Computed values

* Ba2Sc2Sb2S (space group I4/mmm): r2SCAN+rVV10 absorption of a small sphere in water (400 to 700 nm) 13 μm²/μm³, absorption of a small sphere in water (700 to 1350 nm) 8.6 μm²/μm³